{"formula": "rhombohedral ordered Hg0.5Zn0.5Te(11-20) surface", "sg": "R3m, no. 160", "case": "d_slab = 4.4 Å", "xc": "GGA-PBEsol", "mean distance to the closest neighbouring atom [Å]": 2.615, "height difference between the highest and lowest nuclei in the film [Å]": 2.925, "shortest interatomic distance [Å]": 2.559}
{"formula": "rhombohedral AlBAs2(11-20) surface", "sg": "R3m, no. 160", "case": "d_slab = 9.3 Å", "xc": "revPBE+D3(BJ)", "conduction band minimum below the vacuum level [eV]": 4.39}
{"formula": "rhombohedral In4AlN2Sb3(11-20) surface", "sg": "R3m, no. 160", "case": "d_slab = 4.1 Å", "xc": "GGA-PBEsol", "calculated electronic band gap [eV]": 1.04}
{"formula": "rhombohedral Sr2NCl", "sg": "R-3m, no. 166", "case": "oxygen incorporated on the nitrogen sublattice, +1% biaxial strain in the (0001) plane, 1/7 doping", "xc": "WC", "calculated max. energy gap near E_F [eV]": 1.903, "calculated energy gap between occupied and unoccupied states [eV]": 0.000}
{"formula": "tetragonal NiFe(110) surface", "sg": "P4mm, no. 99", "case": "d_slab = 7.1 Å", "xc": "RPBE", "electronic density of states near the Fermi level (within about 0.2 eV) [states/eV per atom]": 1.070, "spin polarization around the Fermi energy [%]": -61.88, "maximum local spin moment [μB]": 3.097}
{"formula": "orthorhombic ordered Ga0.75Al0.25P", "sg": "Amm2, no. 38", "case": "indium incorporated on the gallium sublattice (site 2 of 2), 1-in-12 replacement", "xc": "GGA-PBE", "unit cell dimension a [Å]": 3.916, "length of lattice vector b [Å]": 7.825, "c-axis length [Å]": 11.06, "⟨d_NN⟩ (dopant site, 4-fold coordination) [Å]": 2.530, "change in average atomic volume [%]": 1.498}
{"formula": "tetragonal ordered ZnS0.2Se0.8", "sg": "I-4m2, no. 119", "xc": "PET-MAD-S 1.6 (machine-learned potential)", "bulk modulus B [GPa]": 63}
{"formula": "zinc-blende ZnO(110) surface", "case": "d_slab = 4.8 Å", "xc": "GGA-PBEsol", "conduction band minimum below the vacuum level [eV]": 4.41, "lab value": "ZnO (P63mc): electron affinity = 4.4 eV"}
{"formula": "monoclinic Mg2GeSnN4", "sg": "Pc, no. 7", "xc": "GGA-PBEsol", "average volume per atom [A^3/atom]": 12.8}
{"formula": "monoclinic ordered Hf0.5Zr0.5S2", "sg": "C2/m, no. 12", "case": "nanosheet, 3-layer", "xc": "PBE0@PBE", "ionisation energy [eV]": 7.23}
{"formula": "tetragonal Ni3Cu2Al5", "sg": "P4/mmm, no. 123", "xc": "PET-OMat-S (machine-learned potential)", "average volume per atom [A^3/atom]": 12.5}
{"formula": "tetragonal La2AuZn(110) surface", "sg": "P4/mmm, no. 123", "case": "d_slab = 5.4 Å", "xc": "PET-OMat-S (machine-learned potential)", "E_surf [J m⁻²]": 0.67}
{"formula": "monoclinic NiAl3(010) surface", "sg": "C2/m, no. 12", "case": "d_slab = 8.3 Å", "xc": "GGA-PBEsol", "mean distance to the closest neighbouring atom [Å]": 2.530, "height difference between the highest and lowest nuclei in the film [Å]": 7.194, "shortest interatomic distance [Å]": 2.399}
{"formula": "Rh", "case": "(111) surface slab, ~11 Å thick, outermost Rh replaced by Au", "xc": "LDA", "electronic density of states near the Fermi level (within about 0.2 eV) [states/eV per atom]": 1.135}
{"formula": "zinc-blende GaP", "sg": "F-43m", "case": "(110) surface, 7.8 Å film", "xc": "PBE0@PBE", "calculated smallest direct gap [eV]": 3.234, "lab value": "bulk GaP (zincblende, F-43m): smallest direct gap = 2.78 eV (300 K, at zone centre)"}
{"formula": "monoclinic Hf2Ta3NbC6", "sg": "Pm, no. 6", "xc": "r²SCAN", "electronic density of states near the Fermi level (within about 0.4 eV) [states/eV per atom]": 0.268}